Calculated properties

PBE+D3(BJ) predicts that an ultrathin sheet of monoclinic ordered Sb2Se0.5Te2.5 [C2/m] (1 layer) has a conduction band minimum below the vacuum level of 4.23 eV.